DFT results

amorphous Cu64La23Al13 / r²SCAN (remark: a learned potential made the glass; this method failed its lab check) / total thermal conductivity at 100 K: 2.03 W/m·K / total thermal conductivity at 150 K: 2.90 W/m·K / total thermal conductivity at 200 K: 3.76 W/m·K / total thermal conductivity at 250 K: 4.61 W/m·K / total thermal conductivity at 400 K: 7.18 W/m·K / total thermal conductivity at 500 K: 8.90 W/m·K
amorphous Ti59Ta33Ni8 / r²SCAN (remark: a learned potential made the glass; some cells are partly ordered; this method failed its lab check) / total thermal conductivity at 100 K: 1.91 W/m·K / total thermal conductivity at 150 K: 2.71 W/m·K / total thermal conductivity at 200 K: 3.49 W/m·K / total thermal conductivity at 250 K: 4.25 W/m·K / total thermal conductivity at 400 K: 6.58 W/m·K / total thermal conductivity at 500 K: 8.17 W/m·K
melt-quenched amorphous LaTi / r²SCAN (remark: a learned potential made the glass; the alloy has partly unmixed; this method failed its lab check) / total thermal conductivity at 600 K: 10.0 W/m·K
amorphous Ti0.3Ta0.23W0.15B0.32 alloy / r²SCAN (remark: a learned potential made the glass; this method failed its lab check) / total thermal conductivity at 600 K: 8.25 W/m·K
melt-quenched amorphous CuTaZr (atomic ratio Cu:Ta:Zr = 57:37:6) / r²SCAN (remark: a learned potential made the glass; the alloy has partly unmixed; this method failed its lab check) / total thermal conductivity at 100 K: 2.08 W/m·K / total thermal conductivity at 150 K: 2.94 W/m·K / total thermal conductivity at 200 K: 3.77 W/m·K / total thermal conductivity at 250 K: 4.57 W/m·K / total thermal conductivity at 400 K: 6.96 W/m·K / total thermal conductivity at 500 K: 8.57 W/m·K
melt-quenched amorphous WNiBP (atomic ratio W:Ni:B:P = 40:25:10:25) / r²SCAN (remark: a learned potential made the glass; this method failed its lab check) / total thermal conductivity at 600 K: 7.73 W/m·K
melt-quenched amorphous ZrTaSi (atomic ratio Zr:Ta:Si = 60:34:6) / r²SCAN (remark: a learned potential made the glass; this method failed its lab check) / total thermal conductivity at 600 K: 10.4 W/m·K
melt-quenched amorphous MoCu (atomic ratio Mo:Cu = 77:23) / r²SCAN (remark: a learned potential made the glass; some cells are partly ordered; this method failed its lab check) / total thermal conductivity at 100 K: 2.70 W/m·K / total thermal conductivity at 150 K: 3.86 W/m·K / total thermal conductivity at 200 K: 4.96 W/m·K / total thermal conductivity at 250 K: 6.04 W/m·K / total thermal conductivity at 400 K: 9.26 W/m·K / total thermal conductivity at 500 K: 11.4 W/m·K
amorphous Mo72B28 / r²SCAN (remark: a learned potential made the glass; this method failed its lab check) / total thermal conductivity at 600 K: 11.6 W/m·K
melt-quenched amorphous ZrSi (atomic ratio Zr:Si = 64:36) / r²SCAN (remark: a learned potential made the glass; this method failed its lab check) / total thermal conductivity at 100 K: 1.55 W/m·K / total thermal conductivity at 150 K: 2.18 W/m·K / total thermal conductivity at 200 K: 2.77 W/m·K / total thermal conductivity at 250 K: 3.36 W/m·K / total thermal conductivity at 400 K: 5.14 W/m·K / total thermal conductivity at 500 K: 6.35 W/m·K
melt-quenched amorphous NiAuP (atomic ratio Ni:Au:P = 44:31:25) / r²SCAN (remark: a learned potential made the glass; the alloy has partly unmixed; this method failed its lab check) / total thermal conductivity at 100 K: 1.90 W/m·K / total thermal conductivity at 150 K: 2.74 W/m·K / total thermal conductivity at 200 K: 3.55 W/m·K / total thermal conductivity at 250 K: 4.34 W/m·K / total thermal conductivity at 400 K: 6.69 W/m·K / total thermal conductivity at 500 K: 8.27 W/m·K
melt-quenched amorphous ZrCuAlNi (atomic ratio Zr:Cu:Al:Ni = 55:30:10:5) / r²SCAN (remark: a learned potential made the glass; this method failed its lab check) / total thermal conductivity at 100 K: 1.87 W/m·K / total thermal conductivity at 150 K: 2.63 W/m·K / total thermal conductivity at 200 K: 3.36 W/m·K / total thermal conductivity at 250 K: 4.08 W/m·K / total thermal conductivity at 400 K: 6.26 W/m·K / total thermal conductivity at 500 K: 7.75 W/m·K
melt-quenched amorphous CuY (atomic ratio Cu:Y = 57:43) / r²SCAN (remark: a learned potential made the glass; this method failed its lab check) / total thermal conductivity at 600 K: 9.72 W/m·K
melt-quenched amorphous CaZrMgB (atomic ratio Ca:Zr:Mg:B = 68:20:5:7) / r²SCAN (remark: a learned potential made the glass; the alloy has partly unmixed; this method failed its lab check) / total thermal conductivity at 100 K: 2.42 W/m·K / total thermal conductivity at 150 K: 3.50 W/m·K / total thermal conductivity at 200 K: 4.55 W/m·K / total thermal conductivity at 250 K: 5.59 W/m·K / total thermal conductivity at 400 K: 8.64 W/m·K / total thermal conductivity at 500 K: 10.6 W/m·K
amorphous Mo64Nb36 / r²SCAN (remark: a learned potential made the glass; this method failed its lab check) / total thermal conductivity at 100 K: 2.99 W/m·K / total thermal conductivity at 150 K: 4.28 W/m·K / total thermal conductivity at 200 K: 5.51 W/m·K / total thermal conductivity at 250 K: 6.73 W/m·K / total thermal conductivity at 400 K: 10.4 W/m·K / total thermal conductivity at 500 K: 12.8 W/m·K
glassy Ta5Si2N3 / r²SCAN (remark: a learned potential made the glass; this method failed its lab check) / total thermal conductivity at 100 K: 1.23 W/m·K / total thermal conductivity at 150 K: 1.75 W/m·K / total thermal conductivity at 200 K: 2.26 W/m·K / total thermal conductivity at 250 K: 2.75 W/m·K / total thermal conductivity at 400 K: 4.20 W/m·K / total thermal conductivity at 500 K: 5.17 W/m·K